[DFT (PBE)] HfGeO4 (space group P-42_1m): calculated smallest direct gap = 2.500 eV